Calculated properties

Task: estimate the r2SCAN result for an O atom (neighbours Ga at 1.96 Å (which has 5 O), In at 2.17 Å (5 O), In at 2.19 Å (5 O), In at 2.37 Å (6 O); 2.93 Å from the defect) at interstitial H (charge -1; as H on metal; nearest metals In at 1.7 Å, Ga at 2.7 Å, In at 2.8 Å, Ga at 2.8 Å and Ga at 3.4 Å) in amorphous In-Ga oxide (In:Ga = 1:1) (remark: not checked against measurements; a learned potential made the glass; usually not the lowest form at this charge; without the cell's charged background, about 0.2 eV higher per unit of positive charge; with the core hole its sign may differ).
Answer: initial-state O 1s core-level shift (CLS) from the mean O binding energy in the defect-free film 0.04 eV and O 1s binding energy shift in the initial-state approximation, relative to the same atom without the defect 0.28 eV

Q: What does HSE06 on r²SCAN geometries give for a Zn atom (bonded to 5 O at 1.95 to 2.27 Å) in gallium zinc oxide (amorphous, 1 Ga per 2 Zn) (defect-free, quenched sample 3) (remark: such values missed their lab check; a learned potential made the glass)?
A: The C_Q(⁶⁷Zn) is 21.3 MHz.